Calculated properties

Crystal & Symmetry & System & Functional & Remark & Result \\
\hline
CCN* → CN* + C* on Al-terminated γ-TiAl(110) & - & - & rev-vdW-DF2 & this method missed its lab check & activation energy from the adsorbed reactant 1.11 eV \\
alpha-Al2O3 & R-3c & Mg on Al's site next to interstitial H, charge -1, spin 1/2, about C3 symmetry, nucleus: Al with 6 O at 1.83 to 2.02 Å, 3.65 Å from the atom with the most spin, mean of 3 alike & r2SCAN on HSE06 geometries & this charge is never the stable one; the isotropic part lacks core polarization & a$_{iso}$(²⁷Al) 3.12 MHz; axial hyperfine coupling constant b of ²⁷Al with A∥ = a + 2b 0.53 MHz \\
low-density amorphous structure of InGaZnO$_4$ at 5.53 grams per cubic centimetre & - & O atom (bonded to 1 Ga and 2 Zn; 2.94 Å from the defect) at an O vacancy holding one H (charge -1; as H on metal; the missing O was bonded to 2 In and 1 Ga; nearest metals Ga at 2.0 Å, In at 2.6 Å, In at 2.9 Å, Ga at 2.9 Å and Zn at 3.3 Å) & LAK on r2SCAN geometries & such values missed their lab check; a learned potential made the glass; metals trap two of the electrons, and in HSE06 such forms are almost never as stable as charge +1; the sign means little, as η is near 1 & ¹⁷O quadrupole coupling C_Q (eQV_zz/h) -3.40 MHz \\
Si & - & $\mathrm{As_{i}}$, total spin moment of 0 μB in the +1 charge state and 1 μB in the 0 charge state & HSE06 hybrid DFT & one vibration describes it poorly; such values missed their lab check & Huang-Rhys parameter for charge state +1, from the relaxed geometry of charge state 0 22; energy of the effective phonon mode at charge +1, 1D configuration coordinate for the +1/0 transition 14 meV; Huang-Rhys parameter for charge state 0, from the relaxed geometry of charge state +1 24; energy of the effective phonon mode at charge 0, 1D configuration coordinate for the +1/0 transition 13 meV; PL FWHM (0 K, electron capture, initial charge +1) 0.07 eV; emission bandwidth at 0 K for hole capture by a center of charge 0 0.07 eV \\